Computed values

Q: What does GAM give for LiOsBr6 (R-3m) (at 1 GPa)?
A: The largest single-site spin moment (m$_{max}$) is 1.913 μB.

Q: What does PBEsol give for Cd1 Cs2 H1 P1 (P2$_1$/m)?
A: The strong-absorption edge at α = 10 × 10⁴ cm⁻¹ is 1.811 eV, the R(589 nm) is 27.92 %, the 589 nm refractive index is 3.091, the extinction coefficient at 589 nm is 0.644, the 193 nm refractive index is 1.164 and the extinction coefficient at 193 nm is 1.123.